Calculated properties

compound, case, functional, height of Ru above the clean surface's top atoms [Å], displacement of Ru from the lattice site [Å], distance from Ru to the nearest Ti [Å], distance from Ru to the nearest Si [Å], Bader charge of Ru [e], largest displacement of a host atom [Å]
Ru in place of one Si atom in the top plane of the Si/Ti-terminated C54-TiSi2(131) surface, axes a < b < c, rev-vdW-DF2, -0.13, 0.32, 2.45, 2.55, -0.83, 0.19